First-principles data

1. CaGeN2 in R-3m: r²SCAN orientationally averaged effective hole mass (harmonic average) 0.849 m_0